Simulation summary

NbPtS3Se (Pm) / HSE06+D3(BJ) / density of states N(E) averaged over approximately E_F ± 0.4 eV: 0.235 states/eV per atom
rhombohedral RuZr (R-3m, no. 166) / r2SCAN meta-GGA / unit-cell edge length a: 4.610 angstrom / c-axis length: 5.652 angstrom / mass per unit volume: 9.209 g/cm3 / avg. NN distance r_NN: 2.823 angstrom / mean Zr–neighbor distance (8 nearest neighbors): 2.824 angstrom